First-principles data

- (11-20)-oriented Ba4N2HBr surface (space group R-3m), 8.0 Å film: HISS ionization potential (IP) 2.69 eV
- (100)-oriented α-WNbLiO6 surface, 4.7 Å film: r²SCAN+rVV10 ionization potential (IP) 8.11 eV
- HgI2 (space group I41/amd), sheet, 2 layers: HISS ionization potential (IP) 7.21 eV
- (111)-oriented Mg8SiSn3 surface (space group Pm-3m), 11.5 Å film: PBEsol ionization potential (IP) 3.40 eV